the reaction CH3CHCH* → CH2CHCH* + H* on Al-terminated RuAl(100) | r²SCAN+rVV10//rev-vdW-DF2 (remark: the same calculation in rev-vdW-DF2 missed its lab check) | E_a from the adsorbed reactant: 1.37 eV
hydroxylated monoclinic ZrO2(-111), with 4.5 bridging OH per nm², reaction Mo(PhEt)2 → Mo(PhEt)* + PhEt (Mo(PhEt)2 = bis(ethylbenzene)molybdenum), 1.33 nm² cell | ωB97M-V//r²SCAN+rVV10 (remark: not checked against measurements) | reaction energy from the separated reactants to the separated products: -0.03 eV
bare W(110), reaction Ru(tmm)(CO)3 → C7H5O3Ru* + H* (by C-H scission; Ru(tmm)(CO)3 = tricarbonyl(trimethylenemethane)ruthenium) at a full inhibitor layer of 3-hexyne (bound by hexyne → C6H9* + ½ H2; 3.4 per nm²), 1.48 nm² cell, gas at 10 Pa | transition-state theory on optB88-vdW//r²SCAN+rVV10 (remark: not checked against measurements; the top may be a constrained point on the way into the layer; with estimated vibrations) | log10 of the forward rate constant from the adsorbed state (s⁻¹) at 250 °C: -19.1
β-molybdenum digermanide (space group I4/mmm), r2SCAN structure | r2SCAN meta-GGA | (ρ₀λ)_a, constant mean free path: 65.0 ×10⁻¹⁶ Ω m² | c-axis ρ₀λ figure of merit in the constant-mean-free-path approximation: 43.6 ×10⁻¹⁶ Ω m² | resistivity × mean free path (constant MFP, based on direction-averaged conductivity): 55.9 ×10⁻¹⁶ Ω m²